{"compound": "rutile NbO₂", "space_group": "P4₂/mnm, tetragonal", "method": "DFT-PBEsol", "average DOS within approximately ±0.2 eV of the Fermi level [states/eV per atom]": 0.498}
{"compound": "inverse Heusler Mn₂RuSn", "system": "-0.5% (111) biaxial strain", "method": "r2SCAN+rVV10", "average DOS within approximately ±0.2 eV of the Fermi level [states/eV per atom]": 0.313, "Fermi velocity averaged over the Fermi surface [10⁵ m/s]": 4.967, "spin polarisation near the Fermi level [%]": 68.63, "highest spin moment of any atom [μ_B]": 3.981}
{"compound": "HgPbS₂", "space_group": "Amm2, orthorhombic", "method": "WC", "average DOS within approximately ±0.2 eV of the Fermi level [states/eV per atom]": 0.421, "Fermi velocity averaged over the Fermi surface [10⁵ m/s]": 3.603}
{"compound": "Ti2V2W3", "space_group": "R-3m", "method": "r2SCAN+D3(BJ)", "average DOS within approximately ±0.2 eV of the Fermi level [states/eV per atom]": 1.315}
{"compound": "HfNiGa", "space_group": "I4mm", "method": "optPBE-vdW", "average DOS within approximately ±0.2 eV of the Fermi level [states/eV per atom]": 0.789, "Fermi velocity averaged over the Fermi surface [10⁵ m/s]": 3.652, "direction-averaged ω_p [eV]": 4.654, "ab-plane unscreened plasma frequency [eV]": 4.776, "c-axis Drude plasma frequency [eV]": 4.401, "ρ × λ (directional average) [10⁻¹⁶ Ω m²]": 9.381}
{"compound": "Au₂MgSi₂Sr", "space_group": "P3̄m1, trigonal", "method": "DFT-PBEsol", "average DOS within approximately ±0.2 eV of the Fermi level [states/eV per atom]": 0.350, "Voigt–Reuss–Hill shear modulus [GPa]": 40.79, "Young's modulus E in the Hill approximation [GPa]": 104.7, "elastic tensor component C11 [GPa]": 177.7, "elastic tensor component C12 [GPa]": 67.91, "elastic tensor component C13 [GPa]": 49.34}
{"compound": "MgPd₂Zr", "space_group": "Fm3̄m, cubic", "method": "DFT (LDA)", "average DOS within approximately ±0.2 eV of the Fermi level [states/eV per atom]": 0.654, "Fermi velocity averaged over the Fermi surface [10⁵ m/s]": 5.098}
{"compound": "Ga₃Ru₂", "space_group": "I4/mmm, tetragonal", "method": "hybrid DFT (HSE06)", "average DOS within approximately ±0.2 eV of the Fermi level [states/eV per atom]": 0.259}
{"compound": "Nb₃Rh", "space_group": "Pm3̄n, cubic", "system": "+0.75% (001) biaxial strain", "method": "r2SCAN+SOC", "average DOS within approximately ±0.2 eV of the Fermi level [states/eV per atom]": 0.657, "E(ε) − E(0) [meV per atom]": 2.610, "mean in-plane normal stress in the tension-positive convention [GPa]": 3.249}
{"compound": "AgAl₅", "space_group": "Pmmm, orthorhombic", "method": "DFT (r2SCAN)", "average DOS within approximately ±0.2 eV of the Fermi level [states/eV per atom]": 0.340}
{"compound": "Ga₂Ge₂Y", "space_group": "P3̄m1, trigonal", "system": "in the unit cell of YAl₂Ge₂", "method": "DFT-PBEsol", "average DOS within approximately ±0.2 eV of the Fermi level [states/eV per atom]": 0.346, "direction-averaged ω_p [eV]": 4.774, "ab-plane unscreened plasma frequency [eV]": 5.354, "c-axis Drude plasma frequency [eV]": 3.323, "ρ × λ (directional average) [10⁻¹⁶ Ω m²]": 17.01, "basal-plane ρλ [10⁻¹⁶ Ω m²]": 13.85}
{"compound": "AlCu₄Ta", "space_group": "F4̄3m, cubic", "method": "DFT (LDA)", "average DOS within approximately ±0.2 eV of the Fermi level [states/eV per atom]": 0.888}